Simulation summary

Compound & Symmetry & System & observed & Functional & Calculated Eg [eV] \\
\hline
FeSnAl & I4mm & in the unit cell of FeGaAl & - & r²SCAN+SOC & 0.00 \\
ZrSnS4 & P-4m2 & [001] axis strained uniaxially by -3% & - & HSE06 & 1.87 \\
LiNbO3-type lithium tantalate & - & [1-100] axis strained uniaxially by +1% & unstrained LiTaO3 (R3c): band gap = 4.7 eV & r2SCAN & 4.25 \\
Cs2NaScCl6 double perovskite & Fm-3m & +2% biaxial strain in the (001) plane & - & LDA & 3.86 \\